Simulation summary

| formula | space group | case | functional | remark | result |
|---|---|---|---|---|---|
| GdScO3 in its perovskite form | - | (110) film at -2% biaxial strain, space group Pnma, pseudocubic axes a ≤ b | PBEsol | the same calculation in r2SCAN+rVV10 missed its lab check; r2SCAN+rVV10 missed a lab check of how strain shifts anatase's soft mode | ω_soft (E ∥ a) 166 cm⁻¹; frequency of the soft mode polarized along b 166 cm⁻¹; soft-mode frequency (E ∥ c) 125 cm⁻¹; Δε_soft/ε_ion along a 0.28; fraction of the b-axis ionic permittivity due to the soft mode 0.28; relative weight of the soft mode in the phonon part of the permittivity (E ∥ c) 0.65 |
| diffusion of the pair of substitutional Cl and a vacancy on Ru sites along the Σ5 (210)[001] symmetric tilt grain boundary in CsCl-type RuAl | - | - | RPBE | not checked against measurements | migration energy barrier in the [1-20] direction 3.87 eV |
| anatase TiO2 | I41/amd | Ni migration by the interstitial mechanism, path: the lowest for long-range travel, charge +2 | PBEsol | a rival form or path lies close; the supercell may bias an open shell's anisotropy; not checked against measurements | strain derivative of the migration barrier for biaxial strain in the (001) plane (tensile positive) 67 meV/%; minimum strain derivative of the migration barrier over orientations, uniaxial stress along [100] (tensile strain positive) -19 meV/%; (∂E_m/∂ε)_max over orientations, uniaxial stress along [100], tension positive 75 meV/% |
| Si(100)-(2×1), with one Cl on each dimer atom | - | band of the Si-Cl stretch of Cl bonded to Si (the higher in wavenumber of 2 such; one mode per cell), 1.2 nm² cell | r²SCAN+rVV10 | not checked against measurements | I_IR per cell (E ⊥ surface) 100 km/mol |
| the gas-phase protolysis Nb(CH3)3Cl2 + HCOOH → Nb(HCOO)(CH3)3Cl + HCl | - | - | transition-state theory with Eckart tunneling on PW6B95-D3(BJ)//ωB97X-D3(BJ) | the same calculation in ωB97M-V missed its lab check on rates | log10 of the high-pressure-limit rate constant (cm³ molecule⁻¹ s⁻¹) at 100 °C -16.9; log10 of the high-pressure-limit rate constant (cm³ molecule⁻¹ s⁻¹) at 200 °C -16.5; log10 of the high-pressure-limit rate constant (cm³ molecule⁻¹ s⁻¹) at 300 °C -16.2; log10 of the high-pressure-limit rate constant (cm³ molecule⁻¹ s⁻¹) at 400 °C -15.9 |
| thermal ALD of ScSi on Sc/Si-terminated ScSi(010) (axes c < a < b) from Sc(N(CH3)2)3, then SiH2I2 | - | doses: 10 Pa for 2 s then 100 Pa for 10 s, with 5 s purges | a mean-field microkinetic model on RPBE//rev-vdW-DF2 (worse than guessing on published processes) | this model missed its lab check; the model has no silicide that is richer in Si; growth from the precursor alone may be false; the model has no sink for the precursor's carbon, so any that stays limits growth; some by-products' volatility is assumed; saturation is unsure, as dense layers rebuild the surface; no growth of ScSi, with solid C favoured; that may be false, as this functional puts deposition too far uphill | net GPC (Sc, 200 °C) 0.00 atoms/nm² |
| Ta_W in freestanding 1L WSe2 (2H phase, biaxial strain ε = −2%) | - | - | dielectric-dependent range-separated hybrid r²SCAN | a charge is only barely stable | stable defect charge q (E_F = midgap) -1 e; upper limit of the stable charge-state range 1 e; minimum stable charge state -1 e |
| the transition state of the gas-phase protolysis Nb(CH3O)5 + HCl → Nb(CH3O)4Cl + CH3OH | - | singlet path | ωB97X-D3(BJ) | - | H···O separation in the nascent bond 1.12 Å; Mayer bond order between the bond-forming H and O atoms 0.54 |
| the gas-phase protolysis CoCl2 + CH3OH → Co(CH3O)Cl + HCl | - | - | PBE0-D3(BJ)//ωB97X-D3(BJ) | the same calculation in ωB97M-V missed its lab check on transition metals' reaction enthalpies | enthalpy change from reactants to products at 298 K 60.9 kJ mol⁻¹ |
| NH3-assisted Ge-Si hydrolysis step in aqueous etching of SiGe (modeled by the Ge(SiH3)2(OH)-SiH3 cluster) | - | 3 further explicit waters, etchant at 1 mol/L, associative path | ωB97M-V/C-PCM//B3LYP-D4 | this method missed its lab check; ωB97M-V's barriers for Ge and SiGe are far above those from measured etch rates | activation free energy at 25 °C (largest rise from the reactants or any earlier minimum) 130.1 kJ mol⁻¹; decadic logarithm of the Eyring–Polanyi rate per bond in s⁻¹ at 25 °C with etchant at 1 mol dm⁻³ -10.0 |
| RhF6* → RhF5* + F* on Rh(111) already carrying 5.0 × 10¹⁴ C2H5/cm² | - | 1.01 nm² cell | optB88-vdW//rev-vdW-DF2 | the same calculation in rev-vdW-DF2 missed its lab check on clean surfaces' barriers; any barrier to entering the layer is left out | apparent activation energy relative to the gas-phase reactant -3.73 eV |
| short-circuited Ru(0001)/HfO2(111)/Ru(0001) capacitor with a polar Pca2_1 film | - | 6 cation planes thick, hcp Ru strained to fit the film, abrupt single-domain model, polarization counted from cubic fluorite, with 1/2 F added for each outermost cation at its top interface, polarized away from the top interface | LDA on r²SCAN+rVV10 geometries | the same calculation in HSE06 missed its lab check | conduction-band offset from the electrode Fermi level (P away from the interface) 2.20 eV; electron barrier height for polarization directed toward the interface 1.97 eV; E_F − E_V at the interface that the polarisation points away from 2.07 eV; hole barrier Φ_h at the interface with positive bound polarization charge 2.30 eV |
| initially clean GaAs(110) with 5.9 Cl atoms added per nm² | - | recoil ejection of GaCl from the surface, kick along the outward normal to the group GaCl as a whole, which has 2 Ga-As and 1 Ga-Cl bonds to the surface and whose Ga lies 1.95 Å below the highest atom, 1.35 nm² cell at 0 K, one trajectory after a recoil of 4.296 eV | r²SCAN molecular dynamics | - | rise in potential energy 21.09 fs into the simulation 0.69 eV; rise in potential energy 42.07 fs into the simulation 1.74 eV; rise in potential energy 66.58 fs into the simulation 2.59 eV; rise in potential energy 102.31 fs into the simulation 3.03 eV; rise in potential energy 151.43 fs into the simulation 3.26 eV; rise in potential energy 205.01 fs into the simulation 3.30 eV |
| α-cristobalite SiO2(101) with 4.9 single silanols per nm² | - | etch step (*O)3Si(CF3) + HCl(g) → (*O)3SiCl + CHF3(g) (HCl replacing CF3), 1.63 nm² cell | HSE06-D3(BJ)//r²SCAN+rVV10 with a ωB97M-V cluster correction | not checked against measurements | pre-reaction adsorption energy (negative = favorable) -0.40 eV |
| HfZrO4 | Pc | Sc on Hf's site next to W on Hf's site, polar orthorhombic phase, Hf and Zr in alternate (001) planes, charge 0, spin 1/2, about C1 symmetry, nucleus: O with 1 W at 1.94 Å, 1 Hf at 2.23 Å and 1 Zr at 2.23 Å, 1.94 Å from the atom with the most spin | r²SCAN on HSE06 geometries | in a test radical the isotropic part was over 25% off the all-electron value | ¹⁷O isotropic hyperfine coupling constant -4.94 MHz; axial component of the ¹⁷O hyperfine tensor, (A∥ − A_iso)/2 -8.71 MHz |
| F/a-HfO2 at 6.7 F atoms nm⁻² | - | Cl atom (bonded to Si, and to Hf of the surface) of intact adsorbed SiMe3Cl, coverage 0.84 per nm² | HSE06 ΔSCF on r²SCAN+rVV10 geometries | its lab check passed, but had no case like this; one small patch, and a learned potential made the glass; the surface is metastable, as it has a lower form | binding energy E_b of the chlorine 2p3/2 level with respect to the vacuum level of the surface without adsorbates (calibrated to one measured line) 205.78 eV |
| a CuInP2S6-type monolayer of AgAlP2Se6 | - | in a form with no polar shift, on the polar form's lattice | LDA | not checked against measurements; it has no polar well | energy relative to the polar phase 0.0 meV per 10-atom cell |
| amorphous InGaZnO4 with 6.9 OH per nm² | - | band of the Zn-C stretch of CH2 bonded to C and Zn (mixed with the Ga-O stretch of O bonded to Ga, In and Zn; one mode per cell) at the reacting site before the step O-H* + O-ZnEt* → (O)2Zn* + C2H6 (earlier: ZnEt2 binds at O-H and loses Et as C2H6), 1.2 nm² cell | r²SCAN+rVV10 | such values missed their lab check in r2SCAN+rVV10; one small patch, and a learned potential made the glass | harmonic frequency 547 cm⁻¹ |
| fragmentation SiBr3CH3(a) → SiBr3(a) + CH3(a) on (210)-oriented HfSi with silicon termination (axis convention b < c < a) | - | - | rev-vdW-DF2 | this method missed its lab check; the path may rise further; only an estimate, as no saddle converged; further bonds break past the saddle | barrier height from the adsorbed reactant to the transition state 0.11 eV; apparent activation energy relative to the gas-phase reactant -0.78 eV |
| ScAl | Pm-3m | free-standing 1.91 nm thick (110) film, 8 atomic layers | PBEsol on rescaled r²SCAN geometries | not checked against measurements | excess energy with respect to bulk at 0 K 0.178 eV per atom; (E − E_bulk)/A at 0 K (A the nominal surface area) 1.44 J/m^2 |
| 4H-SiC(0001), with one OH on each top Si atom | - | band of the antisymmetric Hf-N stretch of N bonded to two C and Hf (mixed with the skeletal bend at N bonded to two C and Hf; rock of CH3 bonded to N; one mode per cell) at the reacting site after the step O-H* + Hf(NMe2)4 → O-Hf(NMe2)3* + HNMe2, 1.0 nm² cell | r²SCAN+rVV10 | an idealized termination; the product may have lower forms; less sure, as it couples to atoms that were held | band composition (share of the assigned motion) 27 % |
| PH3 adsorbed on Si-terminated hexagonal MoSi2(10-11) | - | - | detailed balance with unit sticking on rev-vdW-DF2 | this method missed its lab check on binding energies | desorption rate constant at 200 °C, log10(k/s⁻¹) 6.7; desorption rate constant at 300 °C, log10(k/s⁻¹) 8.4; desorption rate constant at 400 °C, log10(k/s⁻¹) 9.5 |
| glassy Hf2Si2O5N2 | - | one H2 molecule, at one cell's bottleneck, in a ring of 3 Hf, 2 Si, 2 N and 3 O atoms, centred 1.61 Å from the nearest atom of the undisturbed glass, closest contact H to O 1.75 Å | r²SCAN+rVV10 | not checked against measurements; a learned potential made the glass | gas permeation barrier, taken as the maximum insertion energy along the easiest path through the glass with respect to the free gas 1.01 eV; overall diffusion barrier along the optimal minimum-energy path (MEP) through the glass, referenced to the lowest-energy site 1.13 eV; change in the permeation barrier due to zero-point motion 0.15 eV |
| polar o-phase (Pca21) HfO2 containing uncompensated O vacancies at a site concentration of 3.12% | - | clamped to the polar phase's (111) plane at 0% biaxial strain, in its own lowest orientation, Hf32O62 cell | r²SCAN+rVV10 | not checked against measurements | energy referenced to the polar Pca21 film 0.0 meV per formula unit |